DFT results

## SrBiO4B (C2/m)
r2SCAN results
2p-projected electron count per O site in the occupied bands: 5.0
O 2p-band center vs. VBM (occupied states): -2.44 eV

## LaRbF4 (Pnma)
r2SCAN results
electric field gradient V_zz at Rb: -3.69 ×10²¹ V/m²
asymmetry parameter η of the Rb EFG tensor: 0.99
absolute value of eQV_zz/h at the rubidium nucleus: 11.9 MHz
highest ν_NQR(Rb): 6.86 MHz
electric field gradient V_zz at La: -4.88 ×10²¹ V/m²
asymmetry parameter η of the La EFG tensor: 0.25

## Ba3SrCo4O12 (Pmm2)
r2SCAN+U results
band-gap shift per unit pressure: -31.9 meV/GPa
calculated change in band gap per unit volumetric strain: 3.06 eV
volume dependence of the magnetic moment, ∂ln m/∂ln V: 0.94
inverse volume compressibility: 96.0 GPa

## Cu3NiLa2As4 (P-4m2)
r2SCAN results
average imaginary part of the interband relative permittivity (800–2500 nm): 23

## Al2ScY4 (R-3m)
r2SCAN results
Y-4d N(E_F) per eV per Y atom: 1.17
Sc-3d N(E_F) per eV per Sc atom: 1.43
Al-3p N(E_F) per eV per Al atom: 0.23

## Sn2AgPd (P-3m1)
r2SCAN results
imaginary dielectric function ε_2 (interband only) at 3 eV: 5.8
imaginary dielectric function ε_2 (interband only) at 5 eV: 4.0

## RuY3O7 (C2221)
r2SCAN results
net magnetization: 0.00 μB per atom

## BiCa3As (Pmmn)
r2SCAN with spin–orbit coupling results
r²SCAN energy gap with spin-orbit interaction: 0.75 eV

## Ta3Zr (Cmmm)
r2SCAN results
nearest-neighbour Ta–Ta distance: 2.81 Å
nearest-neighbour Zr–Zr distance: 2.90 Å

## GaPt8Ba3 (R3m)
r2SCAN results
formation energy: -0.72 eV/atom

## Au6CaBa12 (Im-3)
r2SCAN results
total spin mag. moment incl. SO coupling: 0.63 μB per formula unit

## PdYLiGe (F-43m)
r2SCAN results
m_e*: 0.43 m_e

## NaYI4O12 (Cc)
r2SCAN+rVV10 shifted to the HSE06 gap results
direct absorption onset at α = 1 μm⁻¹: 4.75 eV
calculated energy difference ΔE (absorption onset minus band gap): 0.14 eV
direct absorption onset at α = 10 μm⁻¹: 5.11 eV
α at 589 nm (direct transitions only): 0.00 per μm
ideal solar cell efficiency for a 0.5 μm thick absorber with direct absorption only: 0.0 %

## silver thioarsenate (Pmn21)
HSE06 results
calculated electronic band gap: 1.57 eV

## C12H8MnN4S2 (C2/c)
r2SCAN+rVV10 results
⟨V_Bader⟩(Mn): 11.2 Å3
⟨V_Bader⟩(C): 10.2 Å3
⟨V_Bader⟩(N): 15.8 Å3
⟨V_Bader⟩(H): 6.2 Å3
⟨V_Bader⟩(S): 31.9 Å3

## GaV12As3 (Pmmm)
r2SCAN results
reflectance at 450 nm: 60 %
reflectance at 550 nm: 61 %
reflectance at 633 nm: 62 %
reflectance at 650 nm: 61 %